HfMoSn4 (space group I4/mcm) | DFT-r2SCAN | principal EFG component V_zz at the Hf site -37.2 ×10²¹ V/m² | asymmetry parameter of the electric field gradient at Hf 0.00 | magnitude of e²qQ/h at the Hf site 3031 MHz | Hf NQR frequency ν_NQR (highest line) 649 MHz | principal EFG component V_zz at the Mo site -2.77 ×10²¹ V/m² | asymmetry parameter of the electric field gradient at Mo 0.00
AcAg2 (space group P6/mmm) | DFT-r2SCAN | principal EFG component V_zz at the Ac site 6.02 ×10²¹ V/m² | asymmetry parameter of the electric field gradient at Ac 0.00 | principal EFG component V_zz at the Ag site 10.9 ×10²¹ V/m² | asymmetry parameter of the electric field gradient at Ag 0.00